Computed values

We ran r2SCAN+rVV10 on C₁₃H₈I₂O in Ccc2 and found that its mean Bader basin volume V_Bader of C is 10.5 Å³, its mean Bader basin volume V_Bader of H is 5.9 Å³, its mean Bader basin volume V_Bader of O is 17.4 Å³ and its mean Bader basin volume V_Bader of I is 47.8 Å³.
We ran r2SCAN+rVV10 on RbTl2TaSe4 in I-42m and found that its mean Bader basin volume V_Bader of Rb is 27.0 Å³, its mean Bader basin volume V_Bader of Tl is 31.9 Å³, its mean Bader basin volume V_Bader of Ta is 16.1 Å³ and its mean Bader basin volume V_Bader of Se is 36.8 Å³.
When Ca₂AlGeAs in P2₁/m is calculated with DFT-r2SCAN, the mean Bader basin volume V_Bader of Ca is 15.1 Å³, the mean Bader basin volume V_Bader of Al is 9.4 Å³, the mean Bader basin volume V_Bader of Ge is 41.1 Å³ and the mean Bader basin volume V_Bader of As is 42.2 Å³.
We ran DFT-r2SCAN on In₂Sn₅ in Immm and found that its mean Bader basin volume V_Bader of In is 26.5 Å³ and its mean Bader basin volume V_Bader of Sn is 28.1 Å³.
When Sc₅Fe₂Au in I4/mcm is calculated with DFT-r2SCAN, the mean Bader basin volume V_Bader of Sc is 13.2 Å³, the mean Bader basin volume V_Bader of Fe is 26.5 Å³ and the mean Bader basin volume V_Bader of Au is 39.7 Å³.
When Mn₆Rh₅Pt in Cmmm is calculated with DFT-r2SCAN, the mean Bader basin volume V_Bader of Mn is 10.4 Å³, the mean Bader basin volume V_Bader of Rh is 17.6 Å³ and the mean Bader basin volume V_Bader of Pt is 20.0 Å³.
We ran DFT-r2SCAN on CaMo₆Se₄S₄ in P1 and found that its mean Bader basin volume V_Bader of Ca is 14.6 Å³, its mean Bader basin volume V_Bader of Mo is 13.7 Å³, its mean Bader basin volume V_Bader of Se is 27.0 Å³ and its mean Bader basin volume V_Bader of S is 24.1 Å³.
When C₂H₂₀CuLi₂N₆O₂₂P₆ in P1̄ is calculated with r2SCAN+U+rVV10, the mean Bader basin volume V_Bader of Li is 3.0 Å³, the mean Bader basin volume V_Bader of Cu is 8.9 Å³, the mean Bader basin volume V_Bader of C is 4.3 Å³, the mean Bader basin volume V_Bader of P is 2.9 Å³, the mean Bader basin volume V_Bader of O is 16.9 Å³ and the mean Bader basin volume V_Bader of N is 16.9 Å³.
When BaGa₂Te₂S₂ in Cccm is calculated with r2SCAN+rVV10, the mean Bader basin volume V_Bader of Ba is 28.6 Å³, the mean Bader basin volume V_Bader of Ga is 14.8 Å³, the mean Bader basin volume V_Bader of Te is 42.4 Å³ and the mean Bader basin volume V_Bader of S is 34.0 Å³.
We ran DFT-r2SCAN on CaLa₂Zn in P4/mmm and found that its mean Bader basin volume V_Bader of Ca is 22.9 Å³, its mean Bader basin volume V_Bader of La is 40.3 Å³ and its mean Bader basin volume V_Bader of Zn is 32.3 Å³.
We ran DFT-r2SCAN on Y₂NiRh in Amm2 and found that its mean Bader basin volume V_Bader of Y is 16.3 Å³, its mean Bader basin volume V_Bader of Ni is 22.7 Å³ and its mean Bader basin volume V_Bader of Rh is 27.4 Å³.
We ran r2SCAN+rVV10 on Cs₃PaSn₂Te₆ in C2/m and found that its mean Bader basin volume V_Bader of Cs is 40.8 Å³, its mean Bader basin volume V_Bader of Pa is 22.7 Å³, its mean Bader basin volume V_Bader of Sn is 26.6 Å³ and its mean Bader basin volume V_Bader of Te is 47.3 Å³.
We ran DFT-r2SCAN on PdAu₁₄In in Amm2 and found that its mean Bader basin volume V_Bader of Pd is 16.2 Å³, its mean Bader basin volume V_Bader of Au is 17.8 Å³ and its mean Bader basin volume V_Bader of In is 14.9 Å³.
When terbium iron garnet (Tb₃Fe₅O₁₂) in Ia3̄d is calculated with r2SCAN+U, the mean Bader basin volume V_Bader of Tb is 13.4 Å³, the mean Bader basin volume V_Bader of Fe is 8.7 Å³ and the mean Bader basin volume V_Bader of O is 13.0 Å³.
When TlNiUS3 in Cmcm is calculated with DFT-r2SCAN, the mean Bader basin volume V_Bader of Tl is 29.8 Å³, the mean Bader basin volume V_Bader of Ni is 12.6 Å³, the mean Bader basin volume V_Bader of U is 18.8 Å³ and the mean Bader basin volume V_Bader of S is 26.2 Å³.
When Zr2Ti3Bi2 in C2/m is calculated with DFT-r2SCAN, the mean Bader basin volume V_Bader of Zr is 20.2 Å³, the mean Bader basin volume V_Bader of Ti is 15.8 Å³ and the mean Bader basin volume V_Bader of Bi is 32.4 Å³.
We ran DFT-r2SCAN on SrLa₂ZnO₅ in I4/mcm and found that its mean Bader basin volume V_Bader of Sr is 17.7 Å³, its mean Bader basin volume V_Bader of La is 17.3 Å³, its mean Bader basin volume V_Bader of Zn is 10.4 Å³ and its mean Bader basin volume V_Bader of O is 14.1 Å³.
We ran DFT-r2SCAN on CaCuZnAl in R3m and found that its mean Bader basin volume V_Bader of Ca is 15.5 Å³, its mean Bader basin volume V_Bader of Cu is 24.7 Å³, its mean Bader basin volume V_Bader of Zn is 24.7 Å³ and its mean Bader basin volume V_Bader of Al is 15.3 Å³.
We ran r2SCAN+rVV10 on La₄Sb₂AsS in P2/m and found that its mean Bader basin volume V_Bader of La is 23.7 Å³, its mean Bader basin volume V_Bader of Sb is 42.5 Å³, its mean Bader basin volume V_Bader of As is 36.1 Å³ and its mean Bader basin volume V_Bader of S is 31.7 Å³.
When NaBiSn₂S₄ in Fmm2 is calculated with DFT-r2SCAN, the mean Bader basin volume V_Bader of Na is 9.6 Å³, the mean Bader basin volume V_Bader of Bi is 23.1 Å³, the mean Bader basin volume V_Bader of Sn is 22.8 Å³ and the mean Bader basin volume V_Bader of S is 29.7 Å³.
We ran DFT-r2SCAN on TlNiIO6 in P312 and found that its mean Bader basin volume V_Bader of Tl is 15.9 Å³, its mean Bader basin volume V_Bader of Ni is 8.4 Å³, its mean Bader basin volume V_Bader of I is 8.7 Å³ and its mean Bader basin volume V_Bader of O is 12.7 Å³.
When C18H16N2O4 in P-1 is calculated with r2SCAN+rVV10, the mean Bader basin volume V_Bader of C is 9.9 Å³, the mean Bader basin volume V_Bader of H is 5.5 Å³, the mean Bader basin volume V_Bader of O is 17.6 Å³ and the mean Bader basin volume V_Bader of N is 14.3 Å³.
We ran DFT-r2SCAN on SmCrGe₃ in P6₃/mmc and found that its mean Bader basin volume V_Bader of Sm is 18.5 Å³, its mean Bader basin volume V_Bader of Cr is 11.9 Å³ and its mean Bader basin volume V_Bader of Ge is 21.3 Å³.
We ran DFT-r2SCAN on Zr₃AgC in Cmcm and found that its mean Bader basin volume V_Bader of Zr is 16.3 Å³, its mean Bader basin volume V_Bader of Ag is 27.5 Å³ and its mean Bader basin volume V_Bader of C is 15.3 Å³.